Formula & Symmetry & Case & Method & Result & experimental value \\
\hline
InSb2Te & No. 123 & - & DFT (LDA) & density ρ 7.17 g/cm3; energy relative to the most stable decomposition products 34 meV/atom; density of states at the Fermi level 0.50 per eV per atom & - \\
MgTi3O & No. 63 & - & DFT-r2SCAN & density ρ 4.12 g/cm3; energy relative to the most stable decomposition products 153 meV/atom; E_coh 4.79 eV per atom; density of states at the Fermi level 0.56 per eV per atom & - \\
NbPd2 & No. 71 & - & DFT-r2SCAN & density ρ 10.87 g/cm3; energy relative to the most stable decomposition products -34 meV/atom; E_coh 5.31 eV per atom; density of states at the Fermi level 0.58 per eV per atom & - \\
Ho2Pt6B & No. 166 & - & DFT-r2SCAN & density ρ 17.22 g/cm3; energy relative to the most stable decomposition products -24 meV/atom; density of states at the Fermi level 0.21 per eV per atom & - \\
CsCeSiSe4 & No. 19 & - & DFT-r2SCAN & density ρ 4.55 g/cm3; energy relative to the most stable decomposition products -53 meV/atom; E_coh 4.28 eV per atom & CsCeSiSe4 (phase not stated): density 4.727 g/cm³ (single crystal, orthorhombic, calculated from X-ray cell) \\
Cr3Ir7 & No. 38 & - & DFT-r2SCAN & density ρ 18.27 g/cm3; energy relative to the most stable decomposition products 67 meV/atom; E_coh 6.22 eV per atom; density of states at the Fermi level 0.61 per eV per atom & - \\
MgNi4Al8 & No. 139 & - & DFT-r2SCAN & density ρ 4.39 g/cm3; energy relative to the most stable decomposition products 42 meV/atom; E_coh 4.23 eV per atom; density of states at the Fermi level 0.33 per eV per atom & - \\
hexagonal Li2O2 & P63/mmc & - & DFT-r2SCAN & density ρ 2.38 g/cm3; energy relative to the most stable decomposition products -38 meV/atom & density 2.31 g/cm³ \\
SrSn2P2 & No. 166 & - & vdW-DF-cx & density ρ 5.03 g/cm3; energy relative to the most stable decomposition products -46 meV/atom; density of states at the Fermi level 0.04 per eV per atom & - \\
YAlSe3 & No. 63 & - & r2SCAN+rVV10 & density ρ 4.69 g/cm3; energy relative to the most stable decomposition products 55 meV/atom; E_coh 4.77 eV per atom & - \\
CsTlHg2Se4 & No. 121 & ISPIN = 1 & DFT-HSE06 & density ρ 6.56 g/cm3 & - \\
YAG (Y3Al5O12) & Ia-3d & - & DFT-r2SCAN & density ρ 4.55 g/cm3; energy relative to the most stable decomposition products -21 meV/atom; E_coh 6.80 eV per atom & density 4.55 g/cm³ (garnet, specific gravity) \\
ZrBi & No. 63 & - & rev-vdW-DF2 & density ρ 9.93 g/cm3; energy relative to the most stable decomposition products -40 meV/atom; density of states at the Fermi level 0.66 per eV per atom & - \\
Pt5Ge & No. 12 & - & DFT-r2SCAN & density ρ 18.93 g/cm3; energy relative to the most stable decomposition products 16 meV/atom; E_coh 5.58 eV per atom; density of states at the Fermi level 0.67 per eV per atom & - \\
NaPd4Tl6 & I-42m & - & DFT-r2SCAN & density ρ 10.62 g/cm3; energy relative to the most stable decomposition products 9 meV/atom; E_coh 2.92 eV per atom; density of states at the Fermi level 0.48 per eV per atom & - \\
YMgIn & No. 189 & - & DFT-r2SCAN & density ρ 4.98 g/cm3; energy relative to the most stable decomposition products -86 meV/atom; E_coh 3.27 eV per atom; density of states at the Fermi level 0.13 per eV per atom & - \\
MgTi4N5 & No. 12 & - & DFT-r2SCAN & density ρ 4.99 g/cm3; energy relative to the most stable decomposition products 5 meV/atom; E_coh 6.24 eV per atom; density of states at the Fermi level 0.36 per eV per atom & - \\
dizirconium silicide & No. 140 & - & DFT-r2SCAN & density ρ 6.01 g/cm3; energy relative to the most stable decomposition products -46 meV/atom; E_coh 6.17 eV per atom; density of states at the Fermi level 0.44 per eV per atom & density 5.99 g/cm³ \\
SrCa2O3 & No. 164 & - & DFT-r2SCAN & density ρ 4.02 g/cm3; energy relative to the most stable decomposition products 25 meV/atom; E_coh 5.52 eV per atom & - \\
Ni3Sn7 & Im-3m & - & DFT-r2SCAN & density ρ 8.20 g/cm3; energy relative to the most stable decomposition products 166 meV/atom; E_coh 3.64 eV per atom; density of states at the Fermi level 0.56 per eV per atom & - \\
rhodonite (manganese metasilicate) & - & - & r2SCAN+U & density ρ 3.74 g/cm3; energy relative to the most stable decomposition products -4 meV/atom & density 3.7 g/cm³ (rhodonite) \\
KTa2Se4 & No. 6 & - & DFT-PBEsol & density ρ 6.83 g/cm3; energy relative to the most stable decomposition products 96 meV/atom; density of states at the Fermi level 0.51 per eV per atom & - \\
trirutile-type nickel antimonate & - & - & r2SCAN+U & density ρ 6.58 g/cm3; energy relative to the most stable decomposition products -163 meV/atom & - \\
CuCdGaS3 & No. 8 & - & r2SCAN+rVV10 & density ρ 4.64 g/cm3; energy relative to the most stable decomposition products 27 meV/atom; E_coh 3.66 eV per atom & - \\
LiTlSe & No. 129 & - & r2SCAN+rVV10 & density ρ 6.81 g/cm3; E_coh 3.12 eV per atom & - \\
Tb2V2O7 & No. 227 & - & DFT-r2SCAN & density ρ 7.01 g/cm3; energy relative to the most stable decomposition products 62 meV/atom & - \\
HfMoN2 & No. 187 & - & DFT-HSE06 & density ρ 11.63 g/cm3; energy relative to the most stable decomposition products 259 meV/atom & - \\
ThMnCo4 & Cmmm & - & DFT-r2SCAN & density ρ 9.64 g/cm3; energy relative to the most stable decomposition products 41 meV/atom; E_coh 4.75 eV per atom; density of states at the Fermi level 0.67 per eV per atom & - \\
Zn2BeO3 & No. 36 & - & r2SCAN+rVV10 & density ρ 5.33 g/cm3; energy relative to the most stable decomposition products 17 meV/atom; E_coh 4.73 eV per atom & - \\
Y3N2 & No. 166 & - & r2SCAN+rVV10 & density ρ 5.34 g/cm3; energy relative to the most stable decomposition products 32 meV/atom; E_coh 6.12 eV per atom; density of states at the Fermi level 0.39 per eV per atom & - \\
Li3Ta4O12 & No. 1 & - & DFT-r2SCAN & density ρ 7.27 g/cm3; energy relative to the most stable decomposition products 82 meV/atom; E_coh 6.54 eV per atom & - \\
MgMn2 & No. 194 & - & DFT-r2SCAN & density ρ 4.40 g/cm3; energy relative to the most stable decomposition products 42 meV/atom; E_coh 2.69 eV per atom; density of states at the Fermi level 0.55 per eV per atom & - \\